compound & symmetry & theory & enthalpy of formation [eV/atom] \\
\hline
cesium lanthanum bismuth telluride (Cs5LaBi4Te10) & #12 & r²SCAN+rVV10 & -0.9 \\
scandium cobalt silicide (ScCoSi2) & #194 & r2SCAN & -0.7 \\